DFT results

When La$_{2}$In$_{3}$SnTe$_{6}$ (space group C2/m) is calculated with r2SCAN+rVV10, the ΔE$_{f}$ is -0.89 eV per atom.

We ran DFT-r2SCAN on SrLa$_{2}$Ir (space group R3m) and found that its ΔE$_{f}$ is -0.51 eV per atom.

When SrIn$_{2}$As$_{2}$ (space group P2$_{1}$/m) is calculated with r2SCAN+rVV10, the ΔE$_{f}$ is -0.76 eV per atom.

We ran r2SCAN+rVV10 on Li(H$_{2}$SO$_{4}$)$_{3}$(HSO$_{4}$) (space group P1) and found that its ΔE$_{f}$ is -1.35 eV per atom.

When HoIr (space group Pm$\bar{3}$m) is calculated with DFT-r2SCAN, the ΔE$_{f}$ is -0.97 eV per atom. When HoIr (Pm-3m) is measured, the formation enthalpy is -161 kJ/mol (298 K, high temperature calorimetry).

When Cs$_{2}$OsO$_{2}$Br$_{4}$ (space group I4/mmm) is calculated with r2SCAN+rVV10, the ΔE$_{f}$ is -1.30 eV per atom.

When Y$_{2}$Ni$_{4}$ZnP$_{3}$ (space group P$\bar{4}$m2) is calculated with DFT-r2SCAN, the ΔE$_{f}$ is -0.98 eV per atom.

When MnTi$_{5}$S$_{10}$ (space group P$\bar{3}$m1) is calculated with r2SCAN+rVV10, the ΔE$_{f}$ is -1.47 eV per atom.

When Sr$_{3}$PdGa$_{10}$O$_{20}$ (space group C2/m) is calculated with DFT-r2SCAN, the ΔE$_{f}$ is -2.19 eV per atom.

When Ni3ZrS3 (space group R-3) is calculated with DFT-r2SCAN, the ΔE$_{f}$ is -0.87 eV per atom.

When Sc$_{3}$Co$_{8}$Cu (space group R3m) is calculated with DFT-r2SCAN, the ΔE$_{f}$ is -0.19 eV per atom.

We ran r2SCAN+rVV10 on Rb$_{2}$HfBr$_{2}$F$_{4}$ (space group I4/mmm) and found that its ΔE$_{f}$ is -3.11 eV per atom.

We ran DFT-r2SCAN on Gd$_{2}$Ge$_{2}$O$_{7}$ (space group Fd$\bar{3}$m) and found that its ΔE$_{f}$ is -2.77 eV per atom.

When Ti2Te (space group I4/mmm) is calculated with DFT-r2SCAN, the ΔE$_{f}$ is -0.45 eV per atom.

When KCuAlF$_{6}$ (space group Pnma) is calculated with r2SCAN+U, the ΔE$_{f}$ is -3.08 eV per atom.

We ran r2SCAN+rVV10 on Rb$_{3}$LiPa$_{2}$S$_{6}$ (space group C2/m) and found that its ΔE$_{f}$ is -1.76 eV per atom.